Simulation summary

Compound, System, Functional, Remark, "Adsorption energy, defined as E(adsorbate/surface) − E(surface) − E(free adsorbate) [eV]"
Si(OEt)4 adsorbed on bare anatase TiO2(101), "coverage 0.52 per nm², intact", HSE06-D3//r²SCAN+rVV10, "not checked against measurements; at best metastable, as a reacted form is lower in r2SCAN+rVV10", -1.89